Calculated properties

With BEEF-vdW on rev-vdW-DF2 geometries, we obtain for an ordered monolayer of the amine C18H39N (R-NH2 → RNH2*, R = octadecyl) on bare tetragonal SrTiO3(001), TiO2-ended (remark: this kind of calculation missed its lab check) a grafting density σ with the lower energy per molecule (tested at 3.3 and 4.95) of 3.30 molecules/nm².
Calculations on an ordered monolayer of the thiol C6H6S (R-SH → RS* + H*, R = phenyl, H* on a surface anion) on bare monoclinic ZrO2(001) with r2SCAN+rVV10 on rev-vdW-DF2 geometries (remark: this kind of calculation missed its lab check) yield a grafting density σ with the lower energy per molecule (tested at 2.48 and 3.73) of 2.48 molecules/nm².
Calculations on an ordered monolayer of the carboxylic acid C9H18O2 (R-COOH → RCOO* + ½ H2, R = octyl) on unmodified ruthenium (10-10) with r2SCAN+rVV10 on rev-vdW-DF2 geometries (remark: this kind of calculation missed its lab check) yield a grafting density σ with the lower energy per molecule (tested at 3.49 and 4.36) of 4.36 molecules/nm².
Calculations on an ordered monolayer of the alkene C13H24 (Si-H* + R-CH=CH2 → Si-CH2CH2R*, R = undec-10-enyl) on hydrogen-terminated silicon (111) surface with a single hydrogen atom on every outermost silicon atom with rev-vdW-DF2 (remark: this kind of calculation missed its lab check) yield an optimal packing density among 3.13, 3.91 and 5.21 (lowest energy per molecule) of 3.91 molecules/nm².
With optB88-vdW on rev-vdW-DF2 geometries, we obtain for an ordered monolayer of the carboxylic acid C9H18O2 (R-COOH → RCOO* + H*, R = octyl, H* on a surface anion) on bare AlN(10-10) (remark: this kind of calculation missed its lab check) an optimal packing density among 2.59, 3.24 and 4.32 (lowest energy per molecule) of 3.24 molecules/nm².
Calculations on an ordered monolayer of the phosphonic acid C12H11O3P (R-PO(OH)2 → RPO3H* + ½ H2, R = biphenyl-4-yl) on bare Ag(111) with optB88-vdW on rev-vdW-DF2 geometries (remark: this kind of calculation missed its lab check) yield an optimal packing density among 3.47, 3.97 and 4.63 (lowest energy per molecule) of 4.63 molecules/nm².
With r2SCAN+rVV10 on rev-vdW-DF2 geometries, we obtain for an ordered monolayer of the phosphonic acid C18H39O3P (R-PO(OH)2 → RPO3H* + ½ H2, R = octadecyl) on unmodified copper (110) (remark: this kind of calculation missed its lab check) an optimal packing density among 3.19, 3.72 and 4.46 (lowest energy per molecule) of 4.46 molecules/nm².
With rev-vdW-DF2, we obtain for an ordered monolayer of the carboxylic acid C12H24O2 (R-COOH → RCOO* + ½ H2, R = undecyl) on bare Ta(110) (remark: this kind of calculation missed its lab check; at one density or more, a carboxylate has bent over, and binds through its carbon too) an optimal packing density among 3.72, 4.35 and 5.21 (lowest energy per molecule) of 3.72 molecules/nm².
With r2SCAN+rVV10 on rev-vdW-DF2 geometries, we obtain for an ordered monolayer of the phosphonic acid C6H7O3P (R-PO(OH)2 → RPO3* + H2, R = phenyl) on unmodified aluminum (111) (remark: this kind of calculation missed its lab check; at one density or more, the molecules pull a cation off the surface, and may etch it) an optimal packing density among 3.63, 4.15 and 4.84 (lowest energy per molecule) of 4.84 molecules/nm².
Calculations on an ordered monolayer of the amine C18H39N (R-NH2 → RNH2*, R = octadecyl) on clean RuAl(110) with r2SCAN+rVV10 on rev-vdW-DF2 geometries (remark: this kind of calculation missed its lab check; r2SCAN+rVV10's magnetism here may be an artefact) yield an optimal packing density among 3.19, 3.99 and 5.32 (lowest energy per molecule) of 3.19 molecules/nm².
With optB88-vdW on rev-vdW-DF2 geometries, we obtain for an ordered monolayer of the silanetriol C8H20O3Si (O-H* + R-Si(OH)3 → O-Si(OH)2R* + H2O, R = octyl) on hydroxylated rutile SnO2(110), with 4.7 terminal OH and 4.7 bridging OH per nm² (remark: this kind of calculation missed its lab check; sensitive to the slab's thickness; the silanes aren't cross-linked) a grafting density σ with the lower energy per molecule (tested at 3.11 and 4.66) of 3.11 molecules/nm².
Calculations on an ordered monolayer of the amine C12H27N (R-NH2 → RNH2*, R = dodecyl) on unmodified nickel (111) with BEEF-vdW on rev-vdW-DF2 geometries (remark: this kind of calculation missed its lab check) yield an optimal packing density among 3.85, 4.81 and 5.5 (lowest energy per molecule) of 4.81 molecules/nm².
With BEEF-vdW on rev-vdW-DF2 geometries, we obtain for an ordered monolayer of the carboxylic acid C11H5F17O2 (R-COOH → RCOO* + H*, R = 1H,1H,2H,2H-perfluorodecyl, H* on a surface anion) on pristine (010) surface of β-Ga2O3 (remark: this kind of calculation missed its lab check) a grafting density σ with the lower energy per molecule (tested at 1.46 and 2.91) of 1.46 molecules/nm².
With r2SCAN+rVV10 on rev-vdW-DF2 geometries, we obtain for an ordered monolayer of the carboxylic acid C13H10O2 (R-COOH → RCOO* + ½ H2, R = biphenyl-4-yl) on unmodified rhodium (111) (remark: this kind of calculation missed its lab check) an optimal packing density among 3.22, 4.02 and 4.6 (lowest energy per molecule) of 4.60 molecules/nm².
Calculations on an ordered monolayer of the carboxylic acid C7H6O2 (R-COOH → RCOO* + ½ H2, R = phenyl) on bare CoSi2(111), ending in a Si-Co-Si trilayer with optB88-vdW on rev-vdW-DF2 geometries (remark: this kind of calculation missed its lab check) yield a grafting density σ with the lower energy per molecule (tested at 3.28 and 4.1) of 4.10 molecules/nm².
Calculations on an ordered monolayer of the amine C12H27N (R-NH2 → RNH2*, R = dodecyl) on uncoated rutile-phase GeO2(110) with rev-vdW-DF2 (remark: this kind of calculation missed its lab check; sensitive to the slab's thickness; at one density or more, not every molecule is bonded to the surface) yield an optimal packing density among 2.8, 3.74 and 4.2 (lowest energy per molecule) of 2.80 molecules/nm².